First-principles data

With DFT (PBEsol), we obtain for P<sub>N</sub> in Ti<sub>7</sub>GaN<sub>2</sub> [Fm-3m] (substituted fraction x = 1/8) (remark: doubtful: the average over energy may be far from the value at the Fermi level itself, and can even change the other way) an electronic density of states near the Fermi level (within about 0.4 eV) of 0.883 states/eV per atom.